First-principles data

Calculations on the rearranged hydroxylated hexagonal La<sub>2</sub>O<sub>3</sub>(0001) surface with OH groups, after substitution of Br for 5.0 OH per nm² (surface area of 1.20 nm² per cell) with r2SCAN+rVV10 (remark: a rebuilt layer, which a real surface needn't reach) yield a HOMO level of the slab's upper half relative to vacuum of -7.00 eV and a conduction band minimum of the slab's upper half relative to vacuum of -3.15 eV.
With HSE06//r2SCAN+rVV10, we obtain for the clean (100) surface of MgO following HCl adsorption to a coverage of 11.4 molecules/nm² (surface area of 1.41 nm² per cell) (remark: a rebuilt layer, which a real surface needn't reach) a HOMO level of the slab's upper half relative to vacuum of -9.02 eV and a conduction band minimum of the slab's upper half relative to vacuum of -2.81 eV.